DFT results

| crystal | space group | system | theory | remark | magnetic moment [μB/atom] |
|---|---|---|---|---|---|
| KNi2S2 (101) | I4/mmm | film thickness 7.3 Å | r²SCAN | doubtful | 0.39 |
| fcc cobalt (111) | - | film thickness 6.1 Å | GGA-PBE | - | 1.66 |